Computed values

Within HSE06 on r²SCAN geometries, a Zn atom (with a share of the trapped electrons; neighbours O at 1.97, 2.03 and 2.06 Å; nearest metal In at 2.64 Å; 1.96 Å from the defect) at an O vacancy with one H 4.2 Å away (charge -1; as H on metal; the missing O was bonded to 2 In and 2 Zn; the metals nearest to the vacant site are In at 1.6 Å, Zn at 2.0 Å, Zn at 2.5 Å, In at 3.1 Å and Zn at 3.3 Å) in amorphous In-Zn mixed oxide with a molar In-to-Zn ratio of 1:2 (remark: such values missed their lab check; a learned potential made the glass; it may ionize in a larger cell; metals trap two of the electrons, and in HSE06 such forms are almost never as stable as charge +1) is found to have a ⁶⁷Zn quadrupolar coupling constant C_Q of -14.7 MHz and a η$_{Q}$ of 0.66.
Zn substituting for Al at the Σ3 (111)[1-10] symmetric tilt grain boundary in CsCl-type RuAl (substituting on the most compressed Al site, one solute atom per 0.62 nm²) was studied in r2SCAN meta-GGA (remark: not checked against measurements), where its solute segregation energy, referenced to a substitutional site in bulk RuAl (negative values favour segregation) equals -0.41 eV.